Simulation summary

Task: estimate the vdW-DF3-opt1 result for a neutral In-site vacancy (3-fold site) in rhombohedral In₂S [R3̄m] (24-atom supercell).
Answer: near-Fermi-level density of states (DOS, window half-width ≈ 0.4 eV) 0.322 states/eV per atom